free-standing wz-ZnO(0001) (bulk space group P6_3mc, thickness of 7 cation layers), 2×2 cell, 2 OH⁻ on the positive face and 2 H⁺ on the negative face, 1 Ca substituting Zn per 36 Å² cell, dopants in the outermost cation layer of the negative face by r2SCAN+rVV10 (remark: not checked against measurements) → mean Ca ECoN 3.9, average bond length d_avg at the Ca site 2.170 Å, ⟨q_Bader⟩ of Ca 1.55 e, mean change in the vectors of bonds distant from the dopant sites 0.00 Å